* Ti2Sn (space group Pnma): PBEsol calculated energy gap 0.0 eV
* tungsten (space group Im-3m, No. 229), Y_W center, substituted fraction x = 1/32: PET-OMAD-S (machine-learned potential) substitutional energy 2.1 eV